crystal, space group, theory, result
BaNiO2, "Cmcm, No. 63", r²SCAN+U, density 5.45 g/cc
N2IO6Br, "P1, No. 1", rev-vdW-DF2, volume 18.4 A^3/atom